Calculated properties

low-density a-InGaZnO4 (ρ = 5.53 g/cm³), In atom (bonded to 4 O; 2.79 Å from the defect) at an O vacancy (charge +2; the missing O was bonded to 2 In, 1 Ga and 1 Zn; nearest metals Ga at 2.0 Å, Zn at 2.0 Å, In at 2.2 Å, In at 2.7 Å and In at 2.8 Å) by r2SCAN meta-GGA (remark: such values missed their lab check, which had only other elements; a learned potential made the glass) -> quadrupole coupling C_Q of ¹¹⁵In 242 MHz, field-gradient asymmetry η 0.42
a-In–Ga–Zn–O with cation ratio In:Ga:Zn = 4:1:1, In atom (bonded to 5 O at 2.08 to 2.21 Å), defect-free quenched configuration #2 by LAK on r2SCAN geometries (remark: such values missed their lab check, which had only other elements; a learned potential made the glass; the sign means little, as η is near 1) -> quadrupole coupling C_Q of ¹¹⁵In 188 MHz
a-In–Ga–Zn–O with cation ratio In:Ga:Zn = 2:1:1, In atom (bonded to 5 O at 2.10 to 2.21 Å), defect-free quenched configuration #4 by r2SCAN meta-GGA (remark: such values missed their lab check, which had only other elements; a learned potential made the glass) -> quadrupole coupling C_Q of ¹¹⁵In -195 MHz, field-gradient asymmetry η 0.12
a-In–Ga–Zn–O with cation ratio In:Ga:Zn = 1:2:1, In atom (with a share of the trapped electrons; neighbours O at 2.23, 2.24 and 2.33 Å; nearest metal Zn at 3.00 Å; 2.3 Å from the defect) at an O vacancy holding one H (charge -1; as H on metal; the missing O was bonded to 3 In and 1 Ga; nearest metals Ga at 2.3 Å, In at 2.3 Å, In at 2.4 Å, In at 2.5 Å and Zn at 3.1 Å) by r2SCAN meta-GGA (remark: such values missed their lab check, which had only other elements; a learned potential made the glass; it may ionize in a larger cell; metals trap two of the electrons, and in HSE06 such forms are almost never as stable as charge +1; includes a lasting rearrangement of the glass) -> quadrupole coupling C_Q of ¹¹⁵In -274 MHz, field-gradient asymmetry η 0.73
amorphous In-Ga-O with In:Ga = 2:1, In atom (bonded to 6 O; 2.86 Å from the defect) at interstitial H (charge +1; as a hydroxyl; nearest metals Ga at 2.5 Å, Ga at 2.6 Å, Ga at 2.6 Å, In at 2.8 Å and In at 2.9 Å) by HSE06 on r2SCAN geometries (remark: such values missed their lab check, which had only other elements; a learned potential made the glass) -> quadrupole coupling C_Q of ¹¹⁵In 219 MHz
amorphous In-Ga-Zn oxide (In:Ga:Zn = 1:1:4), In atom (bonded to 5 O; to 6 O without the defect; 2.55 Å from the defect) at an O vacancy holding two H (charge 0; as two H on metals; the missing O was bonded to 1 In and 3 Zn; nearest metals Zn at 1.9 Å, Zn at 2.1 Å, Zn at 2.3 Å, In at 2.6 Å and Zn at 3.1 Å) by HSE06 on r2SCAN geometries (remark: such values missed their lab check, which had only other elements; a learned potential made the glass) -> quadrupole coupling C_Q of ¹¹⁵In 145 MHz
a-In–Ga–Zn–O with cation ratio In:Ga:Zn = 5:1:3, In atom (bonded to 6 O; 3.48 Å from the defect) at an O vacancy holding one H (charge -1; as H on metal; the missing O was bonded to 1 Ga and 2 Zn; nearest metals In at 1.6 Å, In at 1.8 Å, Zn at 1.9 Å, Zn at 3.5 Å and In at 3.6 Å) by r2SCAN meta-GGA (remark: such values missed their lab check, which had only other elements; a learned potential made the glass; it may ionize in a larger cell; metals trap two of the electrons, and in HSE06 such forms are almost never as stable as charge +1) -> quadrupole coupling C_Q of ¹¹⁵In 263 MHz, field-gradient asymmetry η 0.54
amorphous In-Ga-Zn oxide (In:Ga:Zn = 2:1:3), In atom (bonded to 5 O; 2.99 Å from the defect) at an O vacancy (charge +2; the missing O was bonded to 2 In and 2 Zn; nearest metals Zn at 2.5 Å, Zn at 2.5 Å, In at 2.5 Å, In at 3.0 Å and Zn at 3.1 Å) by LAK on r2SCAN geometries (remark: such values missed their lab check, which had only other elements; a learned potential made the glass) -> quadrupole coupling C_Q of ¹¹⁵In 311 MHz
amorphous In-Ga-O with In:Ga = 3:1, In atom (bonded to 5 O; 3.47 Å from the defect) at interstitial H (charge -1; as H on metal; nearest metals Ga at 1.5 Å, Ga at 3.0 Å, In at 3.0 Å, Ga at 3.1 Å and Ga at 3.2 Å) by LAK on r2SCAN geometries (remark: such values missed their lab check, which had only other elements; a learned potential made the glass; usually not the lowest form at this charge) -> quadrupole coupling C_Q of ¹¹⁵In -78 MHz
amorphous In-Zn-O with In:Zn = 1:3, In atom (bonded to 5 O; to 6 O without the defect; 3.61 Å from the defect) at an O vacancy holding one H (charge -1; as H on metal; the missing O was bonded to 1 In and 3 Zn; nearest metals Zn at 1.5 Å, Zn at 2.0 Å, Zn at 2.1 Å, In at 2.1 Å and In at 3.5 Å) by r2SCAN meta-GGA (remark: such values missed their lab check, which had only other elements; a learned potential made the glass; it may ionize in a larger cell; metals trap two of the electrons, and in HSE06 such forms are almost never as stable as charge +1) -> quadrupole coupling C_Q of ¹¹⁵In 285 MHz, field-gradient asymmetry η 0.41
In2O3 with an amorphous structure, In atom (bonded to 5 O; 3.99 Å from the defect) (the lower in coupling of 2 such) at an O vacancy (charge 0; the missing O was bonded to 4 In; nearest metals In at 2.0 Å, In at 2.0 Å, In at 2.4 Å, In at 2.7 Å and In at 4.0 Å) by HSE06 on r2SCAN geometries (remark: such values missed their lab check, which had only other elements; a learned potential made the glass; it may ionize in a larger cell) -> quadrupole coupling C_Q of ¹¹⁵In -191 MHz
a-In–Ga–Zn–O with cation ratio In:Ga:Zn = 5:1:6, In atom (bonded to 6 O; to 5 O without the defect; 3.44 Å from the defect) at interstitial H (charge -1; as a hydroxyl; nearest metals Zn at 2.3 Å, Zn at 2.3 Å, Zn at 2.5 Å, In at 2.6 Å and Ga at 2.7 Å) by HSE06 on r2SCAN geometries (remark: such values missed their lab check, which had only other elements; a learned potential made the glass; it may ionize in a larger cell; metals trap two of the electrons, and in HSE06 such forms are almost never as stable as charge +1; includes a lasting rearrangement of the glass) -> quadrupole coupling C_Q of ¹¹⁵In -319 MHz
amorphous In-Ga-Zn oxide (In:Ga:Zn = 4:2:3), In atom (bonded to 6 O at 2.15 to 2.27 Å), defect-free, quenched sample 1 by r2SCAN with semicore states (remark: such values missed their lab check, which had only other elements; a learned potential made the glass) -> quadrupole coupling C_Q of ¹¹⁵In -139 MHz
amorphous In-Zn-O with In:Zn = 1:1, In atom (with a share of the trapped electrons; neighbours O at 2.05, 2.18 and 2.22 Å; nearest metal In at 2.95 Å; 3.88 Å from the defect) at interstitial H (charge -1; as a hydroxyl; nearest metals In at 2.6 Å, In at 2.6 Å, Zn at 2.7 Å, In at 2.7 Å and In at 2.9 Å) by LAK on r2SCAN geometries (remark: such values missed their lab check, which had only other elements; a learned potential made the glass; it may ionize in a larger cell; metals trap two of the electrons, and in HSE06 such forms are almost never as stable as charge +1) -> quadrupole coupling C_Q of ¹¹⁵In 252 MHz, field-gradient asymmetry η 0.55